When Mg1 O7 V3 (Pnma, orthorhombic) is calculated with r2SCAN+U, the ΔE_f is -2.57 eV atom⁻¹. We ran r2SCAN+rVV10 on AgMg2ZnGaTe5 (C2221) and found that its net magnetization is 0.00 μB/atom. Measurements on Co1 Te1 (B8, P63/mmc) find a density of 8.77 g/cm³. When Co1 Te1 (P4/nmm, tetragonal) is calculated with DFT-LDA, the ρ_calc is 7.93 g/cm³, the energy relative to competing phases is 79 meV per atom and the density of states at the Fermi level is 0.84 per eV per atom. When the (101) surface of Ti5Ge4 (Pnma) is calculated with GGA-PBEsol, the vacuum work function is 4.19 eV. When the (0001) surface of SrNi2V2O8 (R-3) is calculated with r2SCAN+U, the surface energy σ is 0.50 J/m2. We ran r²SCAN on the (0001) surface of SrTh3N4 (R-3m) and found that its vacuum work function is 3.01 eV. We ran r2SCAN+rVV10 on Ba2 In2 Mg1 Se6 (C2/m, monoclinic) and found that its volume per atom is 28.6 Å3/atom. We ran r²SCAN on Ba1 O6 Sr1 Ti2 (Fm-3m, cubic) and found that its ΔE_f is -3.42 eV atom⁻¹. When Mo3 Na1 Nb1 S2 Se6 (P63/mmc, hexagonal) is calculated with HSE, the theoretical electronic band gap is 1.78 eV. When Lu2S3 (Fddd) is calculated with r²SCAN, the ΔE_f is -2.33 eV atom⁻¹. When the (110) surface of RuOsTe4 (P212121) is calculated with r2SCAN+rVV10, the surface energy σ is 1.42 J/m2. When a (110)-oriented Al4 Au3 Pd3 Zn2 surface (Immm, orthorhombic) is calculated with r²SCAN, the surface energy σ is 1.22 J/m2. We ran r²SCAN on a (112)-oriented As2 V1 surface (I4/mcm, tetragonal) and found that its vacuum work function is 4.69 eV. We ran r²SCAN on Al5 Co4 Li3 (P4/mmm, tetragonal) and found that its ΔE_f is -0.37 eV atom⁻¹. We ran r2SCAN+rVV10 on Bi6 N8 O32 Rh1 Th1 (Cm, monoclinic) and found that its ΔE_f is -0.87 eV atom⁻¹. We ran r²SCAN on C2 Co1 Y1 (P41, tetragonal) and found that its volume per atom is 12.0 Å3/atom. When the (331) surface of Cs2BaCaH6 (Fm-3m) is calculated with r²SCAN, the surface energy σ is 0.44 J/m2. When As2 Cs2 Cu1 Ga1 (Ibam, orthorhombic) is calculated with r2SCAN+rVV10, the net magnetization is 0.00 μB/atom. We ran r²SCAN on a neutral N-site vacancy (V_N) in N3 Sc3 Zr1 (I-43m, cubic) (N-rich) and found that its formation energy is 4.75 eV. We ran G0W0 with spin-orbit coupling on Sr2La2Se5 (P-3m1) and found that its theoretical electronic band gap is 3.36 eV. We ran r2SCAN+rVV10 on a (100)-oriented Mn6 O25 Ti8 surface (Pm-3m, cubic) and found that its ionisation energy is 8.58 eV. In experiments on Au (Fm-3m), the density is 19.3 g/cm³ (pure). In experiments on Au (fcc, Fm-3m), the cohesive energy is 3.81 eV per atom. When Au (R-3, rhombohedral) is calculated with r2SCAN+rVV10, the ρ_calc is 18.51 g/cm³, the energy relative to competing phases is 58 meV per atom, the cohesive energy is 3.76 eV atom⁻¹ and the density of states at the Fermi level is 0.28 per eV per atom. We ran r²SCAN on the (111) surface of Cs2TeI6 (Fm-3m) and found that its ionisation energy is 6.01 eV. When N5 Sc6 (C2/m, monoclinic) is calculated with r²SCAN, the shear modulus G is 137 GPa and the modulus of elasticity is 325 GPa. When As2 Ir2 Sr1 (P3221, trigonal) is calculated with HSE, the theoretical direct gap E_g^dir is 0.56 eV and the theoretical band gap with SOC is 0.40 eV. We ran r²SCAN on a (112)-oriented Cu2 Ir1 Zn5 surface (P4/mmm, tetragonal) and found that its vacuum work function is 4.77 eV. We ran r²SCAN on a (110)-oriented Au2 Os2 Ta1 Ti2 surface (I4/mmm, tetragonal) and found that its surface energy σ is 1.61 J/m2. When Cr1 Ge1 Rb1 S2 Se2 (R3, rhombohedral) is calculated with r²SCAN, the ρ_calc is 3.56 g/cm³, the energy relative to competing phases is 60 meV per atom and the cohesive energy is 3.58 eV atom⁻¹. When C1 Ta1 V3 (Pnma, orthorhombic) is calculated with r²SCAN, the ρ_calc is 9.47 g/cm³, the energy relative to competing phases is 41 meV per atom, the cohesive energy is 6.29 eV atom⁻¹ and the density of states at the Fermi level is 0.55 per eV per atom. We ran r²SCAN on B1 Hf2 N1 (Cmcm, orthorhombic) and found that its ΔE_f is -1.34 eV atom⁻¹. When Ru1 Te1 Zr1 (Pnma, orthorhombic) is calculated with HSE, the theoretical electronic band gap is 0.00 eV. We ran r²SCAN on a (001)-oriented Al1 W3 surface (P4/nmm, tetragonal) and found that its surface energy σ is 1.45 J/m2.